Task: estimate the transition-state theory on r2SCAN+rVV10 result for the reaction O-H* + Ru(dmbd)(CO)3 → O-Ru(CO)3(dmbd·H)* (Ru(dmbd)(CO)3 = tricarbonyl(2,3-dimethylbutadiene)ruthenium) at a full inhibitor layer of acetic acid (bound by AcOH + OH* → C2H3O2* + H2O; 3.4 per nm²), less one molecule per cell, on amorphous SiO$_2$ surface with an OH density of 4.1 nm⁻² (cell footprint 1.45 nm², gas pressure set to 10 Pa) (remark: not checked against measurements; one patch of a glass that a learned potential made; the slab has a lower form; with estimated vibrations).
Answer: Arrhenius activation energy of the reaction from the adsorbed state (250 °C) 1.34 eV, log10 of the prefactor of the reaction from the adsorbed state in s⁻¹ (250 °C) 12.7, log10 of the rate constant of the reaction from the adsorbed state in s⁻¹ (250 °C) -0.2, log10 of the reverse rate constant in s⁻¹ (250 °C) 2.4 and log10 of the forward rate per site in s⁻¹, ignoring the reverse reaction (250 °C) -8.5